The reaction O-H* + Ru(EtCp)(dmpd) → O-Ru(EtCp)* + Hdmpd (Ru(EtCp)(dmpd) = (2,4-dimethylpentadienyl)(ethylcyclopentadienyl)ruthenium) at a full inhibitor layer of butylphosphonic acid (bound by BuPO3H2 + OH* → PC4H10O3* + H2O; 3.4 per nm²) on amorphous SiO2 with 4.1 OH per nm² (1.45 nm² cell, gas at 10 Pa) was studied in transition-state theory on r2SCAN+rVV10 (remark: not checked against measurements; from a constrained structure, not a true saddle; one patch of a glass that a learned potential made; the final products' energy is unknown; the slab has a lower form; with estimated vibrations), where its base-10 logarithm of the per-site net rate in s⁻¹ at 150 °C, assuming no competing reactions equals -35.6, its base-10 logarithm of the per-site net rate in s⁻¹ at 250 °C, assuming no competing reactions equals -29.2 and its base-10 logarithm of the per-site net rate in s⁻¹ at 350 °C, assuming no competing reactions equals -24.7.
Within DFT (r2SCAN), an O atom (bonded to 1 In, 1 Ga and 2 Zn at 1.91 to 2.19 Å) in a-InGaZnO4 cooled at a rate of 270 × 10¹² K/s (defect-free quenched configuration #2) (remark: such values missed their lab check; a learned potential made the glass) is found to have a ¹⁷O quadrupole coupling constant (C_Q) of -2.37 MHz and an electric field gradient asymmetry parameter of 0.38.